{"compound": "alpha-FeSO4", "space_group": "Cmcm", "system": "neutral O vacancy (2-fold site), 36-atom cell", "method": "HSE06", "remark": "doubtful", "computed widest gap near the Fermi level [eV]": 3.459}
{"compound": "Cs1 Mn1 Te2", "space_group": "P-1", "system": "neutral point defect Li_i, 32-atom supercell", "method": "B3LYP", "remark": "doubtful", "computed widest gap near the Fermi level [eV]": 0.511, "computed gap between filled and empty levels [eV]": 0.000, "net spin moment of the cell [μB]": 0.000, "largest spin moment on one atom [μB]": 4.213}